Computed values

Formula, Space group, Case, Theory, Computed band-gap energy [eV]
hexagonal YHfPt4Ga2(11-20), P-6m2, 4.3 Å thick layer, HISS, 0.00